compound; theory; result
4H-SiC, doped with 10^18.5 cm⁻³ Al, grown at 2100 °C with anion share 1; VASP (PBEsol with hybrid band edges); "log₁₀ of the free-hole density n_h in cm⁻³ 16.23; log₁₀(compensating charge density/cm⁻³) 14.9; chemical potential excess over saturation -1.35 eV"
ZnTe, doped with 10^16.8 cm⁻³ P, grown at 1000 °C with anion share 0.5 and 10^0 bar of hydrogen, annealed at 400 °C; VASP (PBEsol with hybrid band edges); "log₁₀ of the free-hole density n_h in cm⁻³ 17.43; log₁₀(compensating charge density/cm⁻³) 14.36; chemical potential excess over saturation -0.973 eV"
SnSe, doped with 10^19.6 cm⁻³ Li, grown at 700 °C with anion share 1; VASP (PBEsol with hybrid band edges); "log₁₀ of the free-hole density n_h in cm⁻³ 19.86; acceptor energy level 0.00087 eV; chemical potential excess over saturation -0.221 eV"
WS2, doped with 10^19.8 cm⁻³ Nb, grown at 1100 °C with anion share 0.76; our DFT code (r2SCAN); "log₁₀ of the free-hole density n_h in cm⁻³ 19.80; acceptor energy level 0.110 eV; log10 of the solubility limit in cm⁻³ 20.84; chemical potential excess over saturation -0.685 eV"
900 °C-grown Ge with 10^20.4/cm³ Ga doping; our DFT code (r2SCAN); "log₁₀ of the free-hole density n_h in cm⁻³ 20.40; acceptor energy level 0.00847 eV; log10 of the solubility limit in cm⁻³ 20.94"
beryllium-doped GaAs with a dopant concentration of 10^18 cm⁻³, annealed at 350 °C after growth at 1000 °C, an anion share of 0 and a hydrogen partial pressure of 10^−3.5 bar; VASP (PBEsol with hybrid band edges); "log₁₀ of the free-hole density n_h in cm⁻³ 17.97; acceptor energy level 0.0202 eV; log₁₀(compensating charge density/cm⁻³) 14.46; chemical potential excess over saturation -0.843 eV"